{"compound": "HfRh4Cu2Si", "space_group": "P4/mmm", "method": "MACE-MPA-0 (machine-learned potential)", "V/N [Å³ per atom]": 14}
{"compound": "Zr2Ti2MoC4", "space_group": "Cm", "system": "biaxially strained by -1.5% in the (001) plane", "method": "DFT-PBEsol", "average DOS within approximately ±0.2 eV of the Fermi level [states/eV per atom]": 0.444, "E(ε) − E(0) [meV per atom]": 8.811, "average in-plane stress (σxx + σyy)/2 (tensile > 0) [GPa]": -7.721}
{"compound": "La2MnAlO6", "space_group": "P4/mmm", "method": "hybrid DFT (HSE06)", "magnetic moment [μB per atom]": 0.4}
{"compound": "NiSeS", "space_group": "P213", "method": "PBEsol+DMFT", "maximum long-time d-shell magnetic moment in the paramagnetic phase [Bohr magnetons]": 0.272, "instantaneous d-shell moment (maximum over sites) [Bohr magnetons]": 1.067, "quasi-particle mass in units of the bare band mass": 1.535}